Formula  Symmetry  Functional  Result
PdSn₄As₂  C2/m  r2SCAN+rVV10  As 4s orbital occupancy per atom 1.6; occupied As 4s band centre relative to EF -11.17 eV; As 4p orbital occupancy per atom 3.6; occupied As 4p band centre relative to EF -3.37 eV
NaTl  Cmcm  r2SCAN  ρλ product along the least favorable axis 39.5 ×10⁻¹⁶ Ω m²
HgS₂O₇  P2₁/c  r2SCAN  calculated direct band gap with SOC 3.41 eV
BaSrCuGe₃  Fmmm  r2SCAN  E_f -0.6 eV/atom
C₁₆H₂₀BrN  P2₁  r2SCAN+rVV10 shifted to the HSE06 gap  direct optical absorption onset E_onset at 1 μm⁻¹ 4.49 eV; calculated onset–gap separation (E_onset − E_gap) 0.01 eV; direct optical absorption onset E_onset at 10 μm⁻¹ 4.54 eV; α_direct at λ = 589 nm 0.00 per μm; ideal solar cell efficiency for a 0.5 μm thick absorber with direct absorption only 0.0 %
Rb₂HfBr₄Cl₂  C2/m  r2SCAN+rVV10  average Bader volume of Rb 28.4 Å3; average Bader volume of Hf 12.0 Å3; average Bader volume of Br 37.3 Å3; average Bader volume of Cl 31.9 Å3
C10H9CuN3O6PV  P-1  r2SCAN+rVV10  E_f -0.6 eV/atom
KCeCl₅  C2/c  r2SCAN+rVV10  shortest Ce–Cl bond length 2.56 Å; shortest K–Cl bond length 3.13 Å
Nb₃Co₄Ga₂  P-3m1  r2SCAN  average Bader volume of Nb 14.1 Å3; average Bader volume of Co 13.3 Å3; average Bader volume of Ga 13.8 Å3
La₃Mg₂Co  Cmmm  r2SCAN  ρλ product along the least favorable axis 23.9 ×10⁻¹⁶ Ω m²
TaCrP  Pnma  r2SCAN  bulk modulus B0 234 GPa
TaWIr₂  Pmmm  r2SCAN  small-sphere absorption in water over the 400–700 nm range 8.6 μm²/μm³; small-sphere absorption in water over the 700–1350 nm range 6.7 μm²/μm³